First-principles data

| Compound | System | Method | Remark | Isotropic hyperfine coupling to arsenic-75 [MHz] | ⁷⁵As anisotropic hyperfine constant b (A∥ = a + 2b) [MHz] |
|---|---|---|---|---|---|
| GaAs | Ga antisite on the As site neighboring a Ga antisite on the As site, charge +1, spin 1/2, about Cs symmetry, nucleus: As with 4 Ga at 2.44 to 2.47 Å, 4.18 Å from the atom with the most spin, mean of 2 alike | PBEsol on HSE06 geometries | the ground state is unsure; the isotropic part lacks core polarization; in a test radical the isotropic part was over 25% off the all-electron value | 17.4 | 17.6 |